harmonic transition-state theory on optB88-vdW//rev-vdW-DF2 gives W(OH)F4(ads) → WF4(ads) + OH(ads) on Si-terminated t-WSi2(112) (remark: the same calculation in rev-vdW-DF2 missed its lab check on barriers) a log10 of the forward rate constant in s⁻¹ (200 °C) of 11.1, a log10 of the forward rate constant in s⁻¹ (300 °C) of 11.5, a log10 of the forward rate constant in s⁻¹ (400 °C) of 11.8 and a log10 of the backward rate constant in s⁻¹ (300 °C, per site at unit coverages) of 8.2. r²SCAN+rVV10 predicts that methoxo(methyl)bis(methylcyclopentadienyl)hafnium adsorbed on a full inhibitor layer of acetic acid (bound by AcOH → C2H3O2* + ½ H2; 7.6 per nm²) on clean ruthenium (0001) surface (1.57 nm² supercell) (remark: not checked against measurements) has a molecular adsorption energy (negative if bound) of -0.61 eV. HSE06 on r²SCAN geometries gives an O atom (bonded to 2 In and 2 Zn; 2.76 Å from the defect) at an O vacancy holding two H (charge 0; as two H on metals; the missing O was bonded to 3 In; nearest metals In at 2.0 Å, In at 2.3 Å, In at 2.8 Å, Zn at 3.5 Å and Zn at 3.6 Å) in amorphous In-Zn oxide (In:Zn = 1:5) (remark: such values missed their lab check; a learned potential made the glass) a quadrupole coupling C_Q of ¹⁷O of 1.67 MHz. r2SCAN meta-GGA gives a Zn atom (bonded to 4 O; 3.20 Å from the defect) at interstitial H (charge -1; as H on metal; nearest metals Ga at 1.6 Å, Zn at 2.1 Å, In at 2.7 Å, Zn at 3.2 Å and Ga at 3.3 Å) in amorphous In-Ga-Zn oxide (In:Ga:Zn = 1:3:6) (remark: not checked against measurements; a learned potential made the glass; usually not the lowest form at this charge; includes a lasting rearrangement of the glass; without the cell's charged background, about 0.2 eV higher per unit of positive charge; with the core hole its sign may differ) an initial-state Zn 1s binding-energy shift (relative to its element's mean in the defect-free film) of -0.24 eV and an initial-state Zn 1s binding-energy shift (relative to the same atom without the defect) of -0.07 eV. r2SCAN meta-GGA predicts that interstitial H at the Σ3 (111)[1-10] symmetric tilt grain boundary in fluorite NiSi2 (preferred segregation site, areal solute density 1/0.88 nm⁻²) has a shortest H-Ni distance from the solute of 1.53 Å, a shortest H-Si distance from the solute of 1.81 Å, a Bader charge of the H solute of -0.32 e and a Voronoi volume of the H solute of 13.7 Å³. ωB97M-V//ωB97X-D3(BJ) gives electron-attachment-induced CO loss from gas-phase PtCl2(CO) giving PtCl2⁻ (remark: not checked against measurements) a thermochemical threshold energy at 0 K of -2.13 eV. r²SCAN ΔSCF on r²SCAN+rVV10 geometries predicts that a Hf atom (bonded to 4 Br, and to 4 Mo of the surface) of intact adsorbed HfBr4 on bare Mo(110) (coverage 0.89 per nm²) (remark: its lab check passed, but had no case like this; partly dissociated, with a bond stretched by over 18%; its calibration, in a metal, may not carry over; less sure for a transition metal in a compound) has a core-level Hf 4f7/2 binding energy (from the Fermi level, calibrated to one measured line) of 15.21 eV. r²SCAN+rVV10//rev-vdW-DF2 gives splitting of SiHOC(CH3)(CHC(CH3)(O))* on Rh(111) into co-product adsorbates acetylacetonate (acac*) and SiH* (acac: acetylacetonate) (remark: not checked against measurements; the slab's lower magnetic state isn't used) a reaction energy (each species adsorbed separately) of 0.32 eV. transition-state theory on HSE06-D3(BJ)//r²SCAN+rVV10 gives the reaction O-GaCl2* + H2O → O-GaCl(OH)* + HCl (co-reactant's ligand exchange; following O-H* + GaCl3 → O-GaCl2* + HCl; the grafted Ga is bonded to one O and one OH of the surface) on amorphous InGaZnO4 surface with 6.9 OH groups per square nanometer (1.16 nm² supercell) (remark: r2SCAN+rVV10 missed its lab check on barriers; one patch of a glass that a learned potential made; the barrier may be largely the molecule's release from another site; the products lie above the transition state) a log10 of the rate of crossing the barrier in s⁻¹ (from the gas at 1 Torr, per free site, 100 °C) of -1.6, a log10 of the rate of crossing the barrier in s⁻¹ (from the gas at 1 Torr, per free site, 200 °C) of -0.8, a log10 of the rate of crossing the barrier in s⁻¹ (from the gas at 1 Torr, per free site, 300 °C) of -0.2, a log10 of the rate of crossing the barrier in s⁻¹ (from the gas at 1 Torr, per free site, 400 °C) of 0.2, a log10 of the rate constant of crossing the barrier in s⁻¹ (from the adsorbed state, 100 °C) of -0.9 and a log10 of the rate constant of crossing the barrier in s⁻¹ (from the adsorbed state, 200 °C) of 2.2. HSE06 hybrid DFT gives As atom occupying the B lattice site of a freestanding h-BN single layer (remark: depends on the cell's size; not checked against measurements) a formation energy when neutral (from solid As and α-B) of 4.04 eV. r²SCAN+rVV10 gives the reaction BuSH → SBu* + H* (by S-H scission, opening one of the surface's Si-Si bonds; BuSH = butanethiol) on Si(110), with one H on each top Si atom (1.25 nm² cell) a H-Si distance at the transition state (a bond that the reaction forms) of 2.61 Å, a S-Si distance at the transition state (a bond that the reaction forms) of 2.26 Å, a S-H distance at the transition state (a bond that the reaction breaks) of 1.37 Å, a Si-Si distance at the transition state (a bond that the reaction breaks) of 3.41 Å and a lower bound on the transition state's imaginary frequency of 97 cm-1. PBEsol + transition-state theory with r²SCAN vibrations gives V_Lu-V_Si divacancy in LuSi (Cmcm) (remark: the same calculation in r2SCAN missed its lab check on diffusion in compounds; a lower path may exist) a log10 of the defect's own diffusion coefficient in cm²/s at 300 °C (along b) of -18.5.